{"compound": "Na substituted at the Cu position in non-crystalline Cu50Ta50", "system": "mean over sites", "method": "r2SCAN", "remark": "not checked against measurements; a learned potential made the glass; only 1 site gave a value; sites were chosen for an easy hop of the host's atom", "migration energy for exchange with a neighbouring Cu vacancy [eV]": 0.48}
{"compound": "isolated Mo adatom on the single-layer Cu0.75Mo0.25/Cu(100) surface alloy", "method": "transition-state theory on r2SCAN+rVV10 with PBEsol's prefactor", "remark": "not checked against measurements; the added element's arrangement is assumed", "surface-diffusion hop rate per path, lowest-barrier direction, 25 °C [s⁻¹]": 1.9e-06, "surface-diffusion hop rate per path, lowest-barrier direction, 100 °C [s⁻¹]": 0.010, "surface-diffusion hop rate per path, lowest-barrier direction, 250 °C [s⁻¹]": 180, "surface-diffusion hop rate per path, lowest-barrier direction, 400 °C [s⁻¹]": 40000}
{"compound": "Ru(0001) (clean surface)", "system": "reaction Hf(MeCp)2Me(OMe) → C14H19HfO* + H* (by C-H scission; Hf(MeCp)2Me(OMe) = methoxo(methyl)bis(methylcyclopentadienyl)hafnium) at a full inhibitor layer of bis(dimethylamino)dimethylsilane (bound by SiMe2(NMe2)2 → SiC6H17N2* + ½ H2; 1.9 per nm²), less one molecule per cell,, 1.57 nm² cell", "method": "rev-vdW-DF2//r2SCAN+rVV10", "remark": "not checked against measurements", "ΔE‡ relative to the separated reactants [eV]": -0.60, "ETS − EIS, with the adsorbed state as initial state (IS) [eV]": 0.55, "ETS(inhibited) − ETS(uninhibited), each at its best site [eV]": 1.13, "ΔE, separated reactants → adsorbed products [eV]": -1.34}
{"compound": "clean C54-TiSi2(001) slab", "system": "C atom (in CH3; bonded to 3 H, and to Si and Ti of the surface) of reacted GaMe3 (split into C2H6Ga (on Si and Ti) and CH3 (on Si and Ti)), coverage 0.64 per nm²", "method": "RPBE ΔSCF on r2SCAN+rVV10 geometries", "remark": "not checked against measurements; the thin slab distorts; the surface is metastable, as it has a lower form; other products may be lower", "C 1s core-level shift relative to C bonded to 3 H and Ga in gas-phase GaMe3, with the work function of the adsorbate-free surface added [eV]": -1.49}